(0001)-oriented α-quartz (SiO2) with surface fluorine at an areal density of 9.7 atoms/nm², etch step (*O)2SiF2 + COF2(g) → (*O)SiF3 + *OCOF (COF2 breaking the Si-O back bond), 1.44 nm² slab model | r²SCAN+rVV10 | change in the slab's outward dipole per simulation cell from the unreacted surface to the products before desorption -0.11 e Å
fluorine-passivated Si(100)-2×1 surface with one fluorine atom on each dimer atom, etch step (*Si)2(*SiF)Si• + NF3(g) → (*Si)2(*SiF)SiF + NF2(g) (the dangling bond taking F from NF3), 1.18 nm² slab model | r²SCAN+rVV10 | outward dipole moment of the cell at the TS relative to the unreacted surface 0.14 e Å | transition-state Hirshfeld charge of the reacting silicon atom 0.06 e | transition-state Hirshfeld charge of the reacting nitrogen atom 0.22 e | transition-state Hirshfeld charge of the reacting fluorine atom -0.15 e | change in outward dipole moment per cell after the reaction step and removal of any gaseous product, relative to the surface before the step -0.12 e Å
amorphous Si3N4 surface terminated with 4.3 NH2 and 4.3 NH per nm², etch step (*N)3SiF + HF(g) → (*N)2SiF2 + *NH (HF breaking the Si-N back bond, with a neighbouring group of the surface as the proton's relay), fourfold-coordinated Si, initially 1.61 Å from F and 1.74/1.74/1.75 Å from its N neighbors, 1.74 Å bond dissociates, 1.16 nm² simulation cell | r²SCAN+rVV10 (remark: one patch of a glass that a learned potential made; one site of one small amorphous model; the saddle covers only a later part of the step; the surface is metastable, as it has a lower form) | outward dipole moment of the cell at the TS relative to the unreacted surface -0.03 e Å | transition-state Hirshfeld charge of the reacting silicon atom 0.53 e | transition-state Hirshfeld charge of the reacting fluorine atom -0.17 e